DFT-r2SCAN predicts that Sc$_{4}$Ir$_{2}$PtZn in R$\bar{3}$m has a shear modulus G of 58.4 GPa, a Young modulus of 154 GPa, a Poisson's ratio σ of 0.32, a ρ of 9.95 g/cm³, a B of 145 GPa and an A$_{U}$ of 0.28.
DFT-r2SCAN predicts that Sc$_{3}$AuO in I4/mcm has a shear modulus G of 72.1 GPa, a Young modulus of 180 GPa, a Poisson's ratio σ of 0.25, a ρ of 6.97 g/cm³, a B of 121 GPa and an A$_{U}$ of 0.04.